When Mo on Al's site in wurtzite AlN [P63mc] (charge +2, spin 1/2, about Cs symmetry, nucleus: Mo with 4 N at 1.88 to 1.95 Å, part of the defect and with the most spin) is calculated with DD-PBE0 on HSE06 geometries (remark: transition-metal guests' couplings missed their lab check; the orbital term is left out, and may be large), the isotropic ⁹⁵Mo hyperfine coupling a is 74.6 MHz and the axial ⁹⁵Mo hyperfine coupling b (A∥ = a + 2b) is 30.9 MHz.